TaNbNiAl$_{5}$ (Pmm2, No. 25)
functional: PBEsol
wavenumber of the lowest-lying optical phonon at the Brillouin zone centre (negative if imaginary): 116.5 1/cm

Pd2CuSn4 (R-3m)
functional: PBEsol
electronic DOS in a window of about ±0.2 eV centered on the Fermi energy: 0.366 states/eV per atom